DFT results

* sapphire (Al2O3), F_O-Zn_Al, charge +1, spin 1/2, about C1 symmetry, nucleus: F with 2 Al at 1.89 to 1.96 Å, part of the defect, 2.72 Å from the atom with the most spin: r²SCAN on HSE06 geometries net spin on the atom (in its Voronoi cell) -0.002 electrons
* wurtzite GaN (space group P63mc), Al on Ga's site next to F on N's site, charge +1, spin 1/2, about Cs symmetry, nucleus: F with 1 Al at 1.81 Å, part of the defect, 2.66 Å from the atom with the most spin: HSE06 (remark: this charge is never the stable one) net spin on the atom (in its Voronoi cell) 0.134 electrons, net s spin on the atom (in its PAW sphere) 0.015 electrons, net p spin on the atom (in its PAW sphere) 0.033 electrons
* monoclinic HfO2 (space group P21/c), In on Hf's site next to Si on Hf's site, charge 0, spin 1/2, about C1 symmetry, nucleus: Hf with 7 O at 2.05 to 2.23 Å, 3.1 Å from the atom with the most spin: r²SCAN on HSE06 geometries (remark: a lower, rearranged state exists) net spin on the atom (in its Voronoi cell) -0.004 electrons
* cubic Y2O3 (space group Ia-3), Ca_Y-Hf_Y, charge -1, spin 1/2, on the Y site with 6 O at a mean 2.28 Å and the Y site with 6 O at a mean 2.28 Å, about C1 symmetry, nucleus: Hf with 6 O at 2.06 to 2.20 Å, part of the defect, 3.53 Å from the atom with the most spin: DD-PBE0 on HSE06 geometries net spin on the atom (in its Voronoi cell) 0.004 electrons
* 4H-SiC (space group P63mc), Si on C's site next to vanadium (V, which isn't a vacancy) on Si's site, 4H polytype, charge -1, spin 1, on the quasi-cubic site of C and the quasi-cubic site of Si, about C3v symmetry, nucleus: Si with 3 C at 1.88 to 1.89 Å and 1 Si at 2.17 Å, 3.78 Å from the atom with the most spin, mean of 3 alike: PBEsol on HSE06 geometries net spin on the atom (in its Voronoi cell) 0.012 electrons
* GaP, Mg_Ga-V_P, charge +1, spin 1/2, about C3v symmetry, nucleus: Ga with 4 P at 2.36 to 2.39 Å, 3.66 Å from the atom with the most spin, mean of 6 alike: DD-PBE0 on HSE06 geometries (remark: this charge is never the stable one) net spin on the atom (in its Voronoi cell) 0.007 electrons
* monoclinic ZrO2 (space group P21/c), F on O's site next to La on Zr's site, charge +1, spin 1/2, on the O site with 3 Zr at a mean 2.09 Å, about C1 symmetry, nucleus: La with 6 O at 2.29 to 2.44 Å and 1 F at 2.32 Å, part of the defect, 2.36 Å from the atom with the most spin: HSE06 (remark: a lower, rearranged state exists) net spin on the atom (in its Voronoi cell) 0.024 electrons, net s spin on the atom (in its PAW sphere) 0.003 electrons, net p spin on the atom (in its PAW sphere) 0.015 electrons, net d spin on the atom (in its PAW sphere) 0.004 electrons, net f spin on the atom (in its PAW sphere) 0.003 electrons
* HfSiO4 (space group I4_1/amd), vanadium incorporated on the Hf sublattice, charge -2, spin 3/2, about C2v symmetry, nucleus: Si with 4 O at 1.60 to 1.64 Å, 3.49 Å from the atom with the most spin, mean of 2 alike: r²SCAN on HSE06 geometries net spin on the atom (in its Voronoi cell) 0.003 electrons
* HfZrO4 (space group Pc), F on O's site next to W on Hf's site, polar orthorhombic phase, Hf and Zr in alternate (001) planes, charge 0, spin 3/2, on the O site with 2 Hf and 1 Zr at a mean 2.11 Å, about C1 symmetry, nucleus: W with 5 O at 2.04 to 2.16 Å and 1 F at 2.20 Å, part of the defect and with the most spin: HSE06 net spin on the atom (in its Voronoi cell) 2.202 electrons, net s spin on the atom (in its PAW sphere) 0.124 electrons, net p spin on the atom (in its PAW sphere) 0.005 electrons, net d spin on the atom (in its PAW sphere) 2.049 electrons, net f spin on the atom (in its PAW sphere) 0.002 electrons
* Si, Bi_Si-N_i, charge +1, spin 1/2, about Cs symmetry, nucleus: Si with 1 N at 1.76 Å and 3 Si at 2.33 to 2.41 Å, 3.08 Å from the atom with the most spin: HSE06 (remark: sensitive to the k-mesh) net spin on the atom (in its Voronoi cell) 0.023 electrons, net s spin on the atom (in its PAW sphere) 0.006 electrons, net p spin on the atom (in its PAW sphere) 0.010 electrons, net d spin on the atom (in its PAW sphere) 0.001 electrons
* A-La2O3, Ge_La-V_La, charge -1, spin 1/2, about C1 symmetry, nucleus: La with 7 O at 2.33 to 2.73 Å, 2.59 Å from the atom with the most spin: r²SCAN on HSE06 geometries (remark: this charge is never the stable one) net spin on the atom (in its Voronoi cell) 0.010 electrons
* low quartz (SiO2), Al_Si-Hf_Si, charge 0, spin 1/2, about C1 symmetry, nucleus: Si with 4 O at 1.60 to 1.62 Å, 3.48 Å from the atom with the most spin: PBEsol on HSE06 geometries (remark: HSE06, which gave the structure, may spread the hole too far) net spin on the atom (in its Voronoi cell) 0.000 electrons